First-principles data

At the r²SCAN and r²SCAN+rVV10 level, Ag4 Se4 Ti1 [I-42m] shows a highest frozen-ion linear electro-optic coefficient of 4.80 pm/V.
According to r2SCAN meta-GGA, YScSi4CN6 [P63mc] has a highest frozen-ion linear electro-optic coefficient of 1.43 pm/V.
At the r2SCAN meta-GGA level, delta-magnesium tetrahydroborate shows a highest frozen-ion linear electro-optic coefficient of 0.32 pm/V.
According to r2SCAN meta-GGA, γ-tristrontium tungstate has a highest frozen-ion linear electro-optic coefficient of 0.24 pm/V.